Computed values

Compound  Symmetry  Functional  States at Fermi level with spin-orbit coupling [per eV per atom]  Cohesive energy with spin-orbit coupling [eV/atom]
Ca2 Mg1 O6 Ta1  P2₁/c  r2SCAN  0.60  6.04